Simulation summary

AM05 predicts that Al₂SiSe [I-42d] (remark: doubtful: it includes the strain energy of another functional's geometry) has an E_f of -0.21 eV per atom.
r²SCAN+rVV10 predicts that ScTiFe₄ [F-43m] (remark: doubtful) has a V/N of 13.8 Å3/atom.
rVV10 gives SbS [P-3m1] (remark: without LO-TO splitting) a highest phonon wavenumber at q = 0 (without LO–TO splitting) of 256 1/cm.
DFT-PBEsol predicts that BaSrSe2O6 [R-3] has a lowest Γ-point phonon frequency excluding acoustic modes (imaginary reported as negative) of 73.31 1/cm.
rev-vdW-DF2 predicts that CsKTiF₆ [P312] has an E_f of -3.32 eV per atom.
PBEsol+SOC predicts that Ti2PdRhZn2In2 [P-4m2] has a DOS within ~0.2 eV of EF of 0.330 states/eV per atom.
TM predicts that MoRu₇ [Fmm2] has a V/N of 13.7 Å3/atom.
WC predicts that RuIr₃ [Cmmm] (remark: doubtful: it includes the strain energy of another functional's geometry) has an energy per atom referenced to the I4/mmm structure of 7.33 meV/atom.
DFT-PBEsol predicts that Ga₄NP₂Sb [P3m1] has a bulk modulus B of 80 GPa.
DFT-PBEsol predicts that Zr₄VCr₃Ge₄ [C2/m] (remark: doubtful) has a total magnetic moment per atom of 0.04 Bohr magnetons per atom.
DFT (LDA) gives MgTiN₂ [R-3m] (under 4.5 GPa pressure) a V/N of 9.3 Å3/atom.
DFT-PBEsol gives Sc₂MnAuC [P4/mmm] (remark: not the ground state) a spin polarization P close to the Fermi level of -44.21 %, a Hill shear modulus of 76.00 GPa, a VRH Young's modulus of 162.4 GPa, a second-order elastic constant C11 of 225.6 GPa, a second-order elastic constant C12 of -1.16 GPa and a second-order elastic constant C13 of -18.33 GPa.